Computed values

PET-OMat-S (machine-learned potential) gives Ta2Nb3N5 (R-3m) a mean atomic volume of 11.0 Å³ per atom.
DFT-LDA gives CuAu-ordered GaInP2 (P-4m2) (+2.4% biaxial strain in the (001) plane) a mean atomic volume of 22.7 Å³ per atom.
r²SCAN predicts that vanadium(IV) oxide (VO2) (I4/mmm) ((100) biaxial strain, ε_∥ = +1%, ε_⊥ = 0) has an average nearest-neighbor distance ⟨d_NN⟩ of 1.779 Å, a distance from vanadium to the closest atom in its first coordination shell of 1.778 Å and a maximum distance from V to its first-shell neighbors of 1.780 Å.
revPBE gives ScB5N6 (Amm2) an electron band mass of 0.70 m_0.
AM05 gives In4As3P (P-43m) a mean atomic volume of 28.0 Å³ per atom.
MS2 predicts that calcium titanium trioxide (CaTiO3) (Pm-3m) (in the unit cell of CaZrO3) (remark: doubtful) has an orientationally averaged effective hole mass (harmonic average) of 1.344 m_0.
GGA-PBE predicts that BiAlO3 (R3m) has a mean atomic volume of 11.5 Å³ per atom.
MACE-MPA-0 (machine-learned potential) gives Ba3ZrHf2O9 (P-3m1) an enthalpy of formation of -3.48 eV atom⁻¹.
GGA-PBEsol predicts that BaPO3 (P21/c) (-1.5% uniaxial strain parallel to [100]) (remark: doubtful) has an electron band mass of 1.67 m_0.
SevenNet-0+D3(BJ) (machine-learned potential) gives trizirconium tetranitride (Zr3N4) (I-43d) an enthalpy of formation of -1.36 eV atom⁻¹.
r²SCAN gives Y3Mn2Bi3O14 (R-3m) a largest local spin magnetic moment μ_spin of 4.580 Bohr magnetons.
PET-OMAD-S (machine-learned potential) predicts that TiTaGeSi3 (C2) ((100) plane strained biaxially by -2.4%) has a ΔE vs. the undeformed cell of 19.34 meV/atom and a mean in-plane stress (negative in compression) of -9.279 GPa.